Relaxed structures from a DFT study of an ordered monolayer of the sulfonic acid C12H26O3S (R-SO3H → RSO3* + H*, R = dodecyl, H* on a surface anion) on bare AlN(10-10)

They can include metastable forms, forms that only their symmetry keeps from distorting, and reference structures, such as a clean host or a free molecule. Many lattices were held, and may come from another functional. Learned potentials proposed many of the starting structures, and made any amorphous part.

A slab (24 Al, 24 C, 52 H, 24 N, 6 O and 2 S atoms), relaxed in rev-vdW-DF2 with the first 24 atoms held:
132
Lattice="-7.8182 1.4622 0 -0.3952 -5.8486 0 0 0 48" pbc="T T F"
N -2.651 -4.917 1
N -7.731 -1.993 1
N -4.993 -0.531 1
Al -6.907 -3.536 1.201
Al -4.17 -2.074 1.201
Al -1.432 -0.612 1.201
Al -1.557 -3.671 1.763
N -5.19 -3.458 1.84
N -2.452 -1.996 1.84
Al -6.638 -0.746 1.763
Al -3.9 0.716 1.763
N -7.532 0.928 1.84
N -1.293 -4.165 3.64
N -6.374 -1.241 3.64
N -3.636 0.221 3.64
Al -0.405 -5.829 3.68
Al -5.485 -2.905 3.68
Al -2.747 -1.443 3.68
Al -2.936 -4.384 4.512
N -6.57 -4.168 4.535
Al -0.198 -2.921 4.512
N -3.832 -2.706 4.535
N -1.094 -1.244 4.535
Al -5.279 0.003 4.512
N -2.665 -4.894 6.333
Al -6.85 -3.643 6.34
Al -4.114 -2.183 6.343
N -7.741 -1.964 6.328
N -5.01 -0.508 6.342
Al -1.371 -0.723 6.351
Al -1.57 -3.637 7.224
N -5.203 -3.439 7.246
N -2.482 -1.967 7.237
Al -6.659 -0.717 7.24
Al -3.906 0.731 7.241
N -7.534 0.963 7.236
N -1.279 -4.155 9.016
Al -5.494 -2.912 9.03
Al -2.691 -1.434 9.068
N -6.381 -1.255 9.066
Al -0.05 -0.008 9.058
N -3.632 0.225 9.08
Al -2.893 -4.381 9.906
N -6.562 -4.196 9.894
Al -0.263 -2.829 9.899
N -3.826 -2.735 9.882
N -1.096 -1.229 9.894
Al -5.288 -0.005 9.918
H -6.682 -3.899 10.876
H -3.991 -2.46 10.865
O -7.957 -2.07 11.639
O -5.102 -0.628 11.616
O -2.429 -4.421 11.687
S -1.2 -4.173 12.512
O -5.182 -4.255 12.577
S -4.752 0.171 12.894
O -0.712 -5.35 13.175
H -1.831 -2.001 13.156
H -7.018 0.053 13.403
O -3.547 -0.365 13.488
C -1.627 -2.932 13.713
C -6.115 -0.182 13.984
H -3.726 -3.213 14.099
H -6.07 -1.264 14.197
H -0.685 -2.812 14.272
C -2.778 -3.314 14.648
H -6.23 -4.11 14.889
H -2.693 -4.372 14.952
C -6.015 0.702 15.226
H -0.334 -0.573 15.406
H -2.648 -1.353 15.546
H -5.142 0.404 15.834
C -2.772 -2.399 15.879
H -4.919 -2.269 16.08
C -7.291 0.685 16.065
H -1.895 -2.637 16.512
H -7.452 -0.32 16.502
H -7.435 -3.126 16.726
C -4.044 -2.488 16.722
H -4.189 -3.525 17.088
C -7.654 -4.116 17.176
H -1.971 -5.251 17.269
H -3.824 -0.495 17.522
H -6.815 -4.324 17.869
C -4.026 -1.515 17.904
C -1.141 -5.49 17.963
H -6.17 -1.268 18.062
H -0.987 -0.636 18.389
H -3.172 -1.758 18.565
H -0.879 -3.458 18.659
C -5.313 -1.491 18.727
C -1.1 -4.457 19.086
H -5.51 -2.5 19.141
H -3.237 -4.144 19.225
H -5.05 0.532 19.447
H -8.072 -3.224 19.764
C -2.391 -4.388 19.897
C -5.276 -0.469 19.865
H -7.414 -0.15 20
H -2.616 -5.39 20.311
H -4.433 -0.705 20.543
H -2.116 -2.367 20.623
C -6.571 -0.393 20.675
C -2.336 -3.371 21.037
H -6.801 -1.393 21.093
H -4.471 -3.067 21.193
H -6.692 -4.217 21.383
H -1.484 -3.614 21.702
C -6.514 0.632 21.808
C -3.621 -3.311 21.859
H -0.833 -0.532 21.977
H -3.841 -4.317 22.266
H -5.658 0.398 22.47
H -3.346 -1.295 22.598
C -7.794 0.705 22.641
C -3.568 -2.301 23.005
H -5.703 -2.015 23.134
H -0.187 -1.752 23.08
H -7.892 -3.113 23.319
H -2.723 -2.548 23.675
C -8.129 -4.1 23.758
C -4.863 -2.247 23.814
H -2.461 -5.221 23.91
H -5.076 -3.253 24.221
H -7.288 -4.339 24.435
C -1.607 -5.467 24.563
H -4.621 -0.215 24.577
C -4.828 -1.231 24.954
H -1.443 -0.576 25.059
H -1.545 -4.691 25.342
H -5.787 -1.198 25.496
H -4.038 -1.477 25.683

A slab (24 Al, 24 C, 52 H, 24 N, 6 O and 2 S atoms), relaxed in rev-vdW-DF2 with the first 24 atoms held:
132
Lattice="-7.8182 1.4622 0 -0.3952 -5.8486 0 0 0 48" pbc="T T F"
N -2.651 -4.917 1
N -7.731 -1.993 1
N -4.993 -0.531 1
Al -6.907 -3.536 1.201
Al -4.17 -2.074 1.201
Al -1.432 -0.612 1.201
Al -1.557 -3.671 1.763
N -5.19 -3.458 1.84
N -2.452 -1.996 1.84
Al -6.638 -0.746 1.763
Al -3.9 0.716 1.763
N -7.532 0.928 1.84
N -1.293 -4.165 3.64
N -6.374 -1.241 3.64
N -3.636 0.221 3.64
Al -0.405 -5.829 3.68
Al -5.485 -2.905 3.68
Al -2.747 -1.443 3.68
Al -2.936 -4.384 4.512
N -6.57 -4.168 4.535
Al -0.198 -2.921 4.512
N -3.832 -2.706 4.535
N -1.094 -1.244 4.535
Al -5.279 0.003 4.512
N -2.656 -4.887 6.334
Al -6.852 -3.645 6.341
N -7.75 -1.971 6.342
Al -1.374 -0.719 6.34
N -5.007 -0.509 6.331
Al -4.108 -2.187 6.35
Al -4.309 -5.1 7.221
N -5.219 -3.432 7.23
N -2.451 -1.965 7.233
Al -6.646 -0.732 7.238
N -7.547 0.95 7.245
Al -1.575 -3.641 7.253
Al -0.406 -5.825 9.029
Al -2.784 -1.474 9.049
N -3.623 0.224 9.01
N -1.29 -4.167 9.102
Al -5.43 -2.907 9.063
N -6.374 -1.251 9.065
Al -3.012 -4.3 9.901
N -6.553 -4.214 9.869
Al -0.196 -2.9 9.94
N -3.832 -2.695 9.88
N -1.087 -1.252 9.885
Al -5.239 -0.019 9.891
H -6.734 -4.004 10.868
H -1.233 -0.96 10.865
O -2.935 -5.044 11.624
O -7.735 -1.582 11.715
O -4.825 -0.123 11.684
S -3.548 0.038 12.462
O -7.671 -3.875 12.559
S -7.495 -2.474 12.938
O -3.004 -1.197 12.956
H -4.543 -3.727 13.32
H -1.895 -3.373 13.373
O -6.243 -2.122 13.57
C -4.314 -4.7 13.79
C -1.028 -3.525 14.032
H -5.992 0.765 14.231
H -3.35 -4.622 14.317
H -0.706 -1.412 14.368
H -1.172 -4.455 14.612
C -5.023 0.722 14.751
C -0.82 -2.337 14.962
H -4.877 -0.321 15.082
H -2.942 -2.091 15.283
H -5.236 -3.131 15.546
H -7.711 -1.014 15.545
C -5.384 -4.153 15.938
C -2.033 -2.236 15.894
H -7.523 -3.963 16.146
H -2.163 -3.205 16.418
H -1.832 -0.147 16.446
H -4.504 -4.375 16.573
C -6.646 -4.144 16.796
C -1.951 -1.131 16.944
H -4.087 -0.912 17.227
H -6.415 0.71 17.257
H -6.388 -2.088 17.394
H -1.045 -1.269 17.564
C -3.187 -1.099 17.845
C -6.585 -3.065 17.879
H -0.899 -4.218 18.072
H -3.336 -2.103 18.291
H -3.324 -4.907 18.525
H -5.714 -3.253 18.537
C -7.849 -2.957 18.729
C -3.111 -0.06 18.963
H -8.056 -3.934 19.209
H -5.246 0.201 19.186
H -7.556 -0.895 19.323
H -2.232 -0.272 19.603
C -7.763 -1.873 19.803
C -4.369 -0.007 19.828
H -2.073 -2.995 20.008
H -4.553 -1.007 20.27
H -4.482 -3.818 20.499
H -6.893 -2.075 20.458
C -1.207 -3.224 20.658
C -4.692 -4.812 20.942
H -6.824 -4.504 21.118
H -1.426 -4.21 21.113
H -0.912 -1.179 21.308
H -3.83 -5.035 21.6
C -5.966 -4.731 21.78
C -1.108 -2.17 21.762
H -3.239 -1.876 21.999
H -5.787 0.122 22.215
H -0.228 -2.388 22.397
H -5.683 -2.696 22.464
C -2.358 -2.089 22.637
C -5.903 -3.692 22.899
H -8.036 -3.393 23.034
H -2.551 -3.08 23.093
H -2.055 -0.05 23.287
H -5.053 -3.922 23.57
C -7.193 -3.615 23.715
C -2.268 -1.036 23.742
H -4.412 -0.699 23.966
H -7.013 1.237 24.143
H -6.944 -1.569 24.436
H -1.402 -1.263 24.39
C -3.537 -0.948 24.588
C -7.149 -2.577 24.835
H -3.75 -1.909 25.084
H -0.286 -3.995 25.382
H -3.452 -0.178 25.372
H -6.355 -2.81 25.563

A slab (24 Al, 24 C, 52 H, 24 N, 6 O and 2 S atoms), relaxed in rev-vdW-DF2 with the first 24 atoms held:
132
Lattice="8.2133 4.3864 0 -2.3426 4.3864 0 0 0 48" pbc="T T F"
N 0.482 2.393 1
N 3.22 3.856 1
N 5.958 5.318 1
Al 1.306 0.851 1.201
Al 4.044 2.313 1.201
Al 6.782 3.775 1.201
Al -1.162 2.178 1.763
Al 1.576 3.64 1.763
N -2.057 3.853 1.84
Al 4.313 5.102 1.763
N 0.681 5.315 1.84
N 3.419 6.777 1.84
N -0.898 1.683 3.64
N 1.839 3.146 3.64
N 4.577 4.608 3.64
Al -0.01 0.019 3.68
Al 2.728 1.481 3.68
Al 5.466 2.944 3.68
Al 0.197 2.927 4.512
Al 2.935 4.389 4.512
N -0.699 4.605 4.535
Al 5.672 5.851 4.512
N 2.039 6.067 4.535
N 4.776 7.529 4.535
Al 1.365 0.745 6.344
Al 4.104 2.197 6.35
N 0.463 2.418 6.343
Al 6.837 3.668 6.339
N 3.206 3.876 6.328
N 5.95 5.347 6.332
Al 1.568 3.67 7.244
Al 4.296 5.126 7.225
N 0.655 5.335 7.233
Al 7.033 6.589 7.239
N 3.42 6.81 7.228
N 6.139 8.268 7.254
Al -0.014 0.029 9.035
N 4.589 4.599 9.019
Al 2.8 1.497 9.065
Al 5.417 2.895 9.052
N 1.851 3.137 9.056
N 7.299 6.073 9.092
Al 0.214 2.95 9.909
Al 2.921 4.449 9.904
N -0.689 4.599 9.879
Al 5.62 5.856 9.903
N 2.062 6.032 9.871
N 4.777 7.531 9.898
H -0.873 4.869 10.859
H 4.644 7.762 10.897
O 0.617 2.496 11.623
O 3.421 4.036 11.676
O 5.483 5.376 11.686
O -1.494 3.418 12.438
S 4.673 4.354 12.447
O 5.472 3.201 12.774
S -0.245 2.808 12.869
H 0.863 4.882 13.015
H 3.159 5.652 13.634
O -0.314 1.64 13.715
C 0.698 4.054 13.73
H 1.667 3.588 13.968
C 4.055 5.103 13.95
H 5.315 6.841 14.068
H 3.76 4.219 14.543
H -1.083 4.827 14.635
C 4.999 6.016 14.724
H 3.184 2.068 15.012
C -0.084 4.499 14.961
H 5.907 5.475 15.034
H -0.228 3.637 15.636
H 3.302 7.03 15.598
C 0.59 5.639 15.721
C 4.254 6.579 15.94
H 7.596 4.108 16.065
H 1.551 5.305 16.154
H 1.079 2.14 16.363
H 3.975 5.753 16.625
C 5.03 7.636 16.727
C 2.025 1.794 16.822
H 2.97 3.736 16.972
H 6.008 7.228 17.05
H 1.738 0.965 17.497
C 2.642 2.92 17.646
H 5.578 4.055 17.62
C 6.583 3.721 17.949
H 3.559 2.557 18.146
H 7.352 5.739 18.106
H 0.771 3.86 18.186
H 4.065 7.244 18.621
C 1.678 3.477 18.692
C 7.232 4.847 18.751
H 2.636 5.405 18.921
H 0.042 0.164 19.056
H 1.33 2.651 19.34
C 2.278 4.577 19.564
H 5.373 5.431 19.686
C 6.416 5.212 19.991
H -1.233 2.91 20.139
H 3.177 4.187 20.079
H 0.405 5.53 20.084
C 1.296 5.122 20.6
H 6.356 4.326 20.655
C 6.957 6.398 20.786
H 4.612 2.647 20.884
H -0.203 1.819 21.074
H 0.924 4.288 21.224
C 1.9 6.194 21.505
H 5.073 6.827 21.751
H 2.381 2.775 22.046
H 2.791 5.78 22.014
C 6.133 6.688 22.04
H -1.663 4.421 22.181
C 3.266 2.341 22.552
H 6.154 5.799 22.7
C -1.611 3.523 22.827
H 4.271 4.226 22.866
H -0.542 3.403 23.093
H 0.539 5.886 23.159
C 3.886 3.389 23.477
H 7.066 3.872 23.835
H 4.768 2.949 23.98
H 2.016 4.358 24.049
C 5.791 8.151 24.101
H 0.313 1.518 24.261
C 2.908 3.919 24.526
H 5.856 7.254 24.745
C 0.387 0.608 24.879
H 2.564 3.11 25.191
H 3.369 4.698 25.154
H -0.903 4.889 25.188
H -0.214 0.768 25.788

A slab (16 Al, 12 C, 26 H, 16 N, 3 O and 1 S atoms), relaxed in rev-vdW-DF2 with the first 16 atoms held:
74
Lattice="-5.0804 2.9243 0 -0.3952 -5.8486 0 0 0 48" pbc="T T F"
N -4.994 -0.531 1
N -2.256 0.931 1
Al -4.17 -2.074 1.201
Al -1.432 -0.612 1.201
Al -1.557 -3.671 1.763
N -2.452 -1.996 1.84
Al -3.9 0.716 1.763
N -4.794 2.39 1.84
N -1.293 -4.165 3.64
N -3.636 0.221 3.64
Al -0.405 -5.829 3.68
Al -2.747 -1.443 3.68
Al -2.936 -4.384 4.512
Al -0.198 -2.921 4.512
N -3.832 -2.706 4.535
N -1.094 -1.244 4.535
Al -4.112 -2.18 6.344
Al -1.373 -0.726 6.348
N -5.01 -0.505 6.334
N -2.264 0.954 6.337
Al -1.566 -3.649 7.247
N -2.47 -1.982 7.235
Al -3.918 0.747 7.219
N -4.807 2.429 7.241
Al -2.695 -1.435 9.047
N -3.636 0.214 9.014
N -1.283 -4.168 9.102
Al -0.049 -0.022 9.068
Al -0.219 -2.827 9.888
N -3.816 -2.729 9.865
N -1.101 -1.247 9.918
Al -2.56 1.446 9.883
H -3.988 -2.448 10.841
O -4.67 -0.431 11.619
O -2.732 1.108 11.7
H -2.178 -1.504 12.303
S -3.675 0.261 12.524
C -2.596 -0.987 13.188
H -1.772 -0.394 13.624
O -4.318 1.016 13.566
H -4.065 -2.478 13.779
H -1.79 -3.489 13.932
C -3.233 -1.906 14.224
C -2.167 -2.867 14.767
H -3.654 -1.298 15.046
H -1.295 -2.281 15.114
H -1.156 -5.292 15.512
H -3.138 1.502 15.563
C -2.653 -3.771 15.9
C -1.563 -4.733 16.379
H -2.997 -3.149 16.749
H -0.71 -4.153 16.785
H -2.484 -0.481 17.013
H -0.124 -1.373 17.079
C -1.653 0.12 17.433
C -0.555 -0.818 17.936
H -2.086 0.673 18.29
H -4.804 2.708 18.354
H -1.862 -2.422 18.57
H -4.574 -0.366 18.671
C -1.041 -1.81 18.993
C -5.024 0.188 19.519
H -1.488 -1.252 19.839
H -4.205 0.797 19.95
H -1.257 -4.343 20.137
H -3.973 -2.285 20.232
C -0.438 -3.734 20.567
C -4.419 -1.74 21.085
H -0.884 -3.183 21.419
H -3.601 -1.131 21.515
H -0.244 -0.45 21.716
C -4.918 -2.739 22.128
H -4.11 -3.404 22.475
H -5.328 -2.22 23.01
